Calculated properties

Task: estimate the HSE12 result for a RhTi2C(11-20) slab in R-3m (8.9 Å thick).
Answer: density of states within about 0.2 eV of the Fermi energy 0.287 states/eV per atom

Q: What does HSE give for HfNi2Ge2 in P4/nmm?
A: The density of states within about 0.2 eV of the Fermi energy is 0.282 states/eV per atom.

Task: estimate the HSE result for a Ga2PdPtLa(100) slab in P4/nmm (6.5 Å thick).
Answer: density of states within about 0.2 eV of the Fermi energy 0.410 states/eV per atom

Task: estimate the HSE result for a film with its surfaces parallel to the (100) planes of Hf3Si (thickness of about 11 Å, with substitution of the outermost Hf by Ti).
Answer: density of states within about 0.2 eV of the Fermi energy 0.478 states/eV per atom, spin polarisation near the Fermi level 1.89 % and highest spin moment of any atom 1.302 Bohr magnetons

Task: estimate the HSE result for ScNdGe in I4/mmm.
Answer: density of states within about 0.2 eV of the Fermi energy 0.278 states/eV per atom, spin polarisation near the Fermi level 64.03 % and highest spin moment of any atom 3.307 Bohr magnetons

Task: estimate the GGA-PBEsol result for AlTa4Ge in I422.
Answer: density of states within about 0.2 eV of the Fermi energy 0.603 states/eV per atom, G_VRH 112.2 GPa, VRH-averaged elastic modulus E 284.4 GPa, elastic stiffness constant C11 307.0 GPa, elastic stiffness constant C12 171.7 GPa and elastic stiffness constant C13 132.9 GPa

Q: What does HSE give for a Cu5Ni4Co(110) slab in C2/m (10.1 Å thick)?
A: The density of states within about 0.2 eV of the Fermi energy is 0.229 states/eV per atom, the spin polarisation near the Fermi level is 2.41 % and the highest spin moment of any atom is 2.032 Bohr magnetons.

Task: estimate the HSE result for a RhIrW(010) slab in P21/m (6.5 Å thick).
Answer: density of states within about 0.2 eV of the Fermi energy 0.699 states/eV per atom